Crystal	Space group	System	Theory	Remark	Result
PrPt₄In	F-43m, cubic	+1% biaxial strain in the (001) plane	DFT-PBEsol	-	density 15.72 g/cm³; mean distance to the nearest neighbour 2.814 Å; shortest distance from Pr to its first shell of neighbours 3.120 Å; longest distance from Pr to its first shell of neighbours 3.288 Å; strain normal to the (001) plane -1.118 %
Sn₂HfZrO₆	P4/mmm, tetragonal	-	RPBE	doubtful	hole mass (harmonic mean over directions) 0.427 m_e
In₂GaAs₃	Imm2, orthorhombic	+2% biaxial strain in the (001) plane, other dimensions held	SevenNet-l3i5 (machine-learned potential)	without LO-TO splitting	highest zone-center phonon 213 cm⁻¹
CuInBr4	C2/m	at 1 GPa	PBE+D3(BJ)	-	electron effective mass 0.36 electron masses
GeSi₅C₅Sn	P3m1, trigonal	-	MACE-MPA-0 (machine-learned potential)	-	elastic constant C44 71.67 GPa; Poisson's ratio (Hill average) 0.278; Vickers hardness (empirical estimate) 11.29 GPa; longitudinal speed of sound in a polycrystal 7.557 km/s; transverse speed of sound in a polycrystal 4.191 km/s; elastic Debye temperature 595.1 K
strontium hafnate	Pm-3m, cubic	at 20 GPa	DFT-r2SCAN	doubtful	hole mass (harmonic mean over directions) 1.165 m_e
CoPdGeSi	Pm, monoclinic	-	PET-OMat-S (machine-learned potential)	-	lowest optical phonon at the zone centre (negative if imaginary) 96.68 cm⁻¹
Ba₂Zr₂SSe₅	Amm2, orthorhombic	-	DFT-PBE	-	lattice constant a 6.407 Å; lattice constant b 7.216 Å; lattice constant c 12.41 Å; density 5.119 g/cm³; mean distance to the nearest neighbour 2.821 Å